We ran MACE-MPA-0 (machine-learned potential) on ThCr2Si2-type LaCo2P2 [I4/mmm] (6 GPa) and found that its volume is 15.0 Å³ per atom.
When orthorhombic Ba2Zn3Ga [Pmm2] is calculated with DFT-r2SCAN (remark: doubtful: it relaxed to a cell whose proportions differ from the given one's by over 8%), the volume is 28.6 Å³ per atom.
When rhombohedral KLi2Cu3P2 [R-3m] is calculated with DFT-PBEsol, the volume is 17.0 Å³ per atom.
When Si5C [I-4m2] (+2.25% biaxial strain in the (001) plane) is calculated with PET-OMAD-S (machine-learned potential), the volume is 16.8 Å³ per atom.
We ran vdW-DF3-opt1 on rhombohedral Zr2AlC [R-3m] and found that its volume is 17.0 Å³ per atom.
We ran DFT (LDA) on rhombohedral ordered ZnS0.6Se0.2Te0.2 [R3m] ((10-10)-plane biaxial strain: +1.5%) and found that its volume is 21.3 Å³ per atom.
When cubic Ba2ZnSeO6 [Fm-3m] is calculated with AM05, the volume is 12.6 Å³ per atom.
When RuNiCu [P3m1] is calculated with DFT-r2SCAN, the volume is 12.0 Å³ per atom.
When In5As4Sb [R3m] (at 2 GPa) is calculated with optB88-vdW, the volume is 29.6 Å³ per atom.
When hexagonal LiZn3 [P63/mmc] is calculated with DFT-PBEsol, the volume is 13.5 Å³ per atom.
We ran PET-MAD-S 1.6 (machine-learned potential) on rhombohedral FrPtF6 [R-3m] ((0001)-plane biaxial strain: +1%) (remark: doubtful: it relaxed to a cell whose proportions differ from the given one's by over 8%) and found that its volume is 18.7 Å³ per atom.
We ran LAK on tetragonal IrPd2Zn [I4/mmm] and found that its volume is 15.3 Å³ per atom.
We ran HSE06+D3(BJ) on triclinic HfSnS2Se2 [P-1] and found that its volume is 23.2 Å³ per atom.
When cubic Cs2LiTlCl6 [Fm-3m] is calculated with AM05, the volume is 28.8 Å³ per atom.
We ran PET-MAD-S 1.6 (machine-learned potential) on tetragonal ordered AlAs0.25Sb0.75 [P-4m2] (+2% uniaxial strain parallel to [100]) and found that its volume is 28.1 Å³ per atom.
When orthorhombic ordered PbGe0.25Sn0.75 [Cmm2] (+2.4% uniaxial strain parallel to [001]) is calculated with PET-MAD-S 1.6 (machine-learned potential), the volume is 36.9 Å³ per atom.
When tetragonal Cs2BeO2 [I4/mmm] is calculated with DFT-HSE06, the volume is 24.7 Å³ per atom.
When monoclinic ScGe2InSeS4 [Cm] is calculated with MACE-MPA-0 (machine-learned potential), the volume is 22.9 Å³ per atom.
When monoclinic Cu3InGa2Te6 [Cm] is calculated with PET-OMAD-S (machine-learned potential), the volume is 27.9 Å³ per atom.
When cubic Cs2KAsF6 [Fm-3m] is calculated with DFT (LDA), the volume is 18.1 Å³ per atom.
We ran rVV10 on trigonal ordered VS1.25Te0.75 [P3m1] and found that its volume is 21.3 Å³ per atom.
When orthorhombic ordered Ti0.25Hf0.75B [Pmm2] is calculated with PET-OMAD-S (machine-learned potential), the volume is 12.2 Å³ per atom.
When monoclinic LaFe2Si [C2/m] is calculated with PET-OMat-S (machine-learned potential), the volume is 18.5 Å³ per atom.
When tetragonal Cs4OCl2 [I4/mmm] is calculated with N12, the volume is 41.4 Å³ per atom.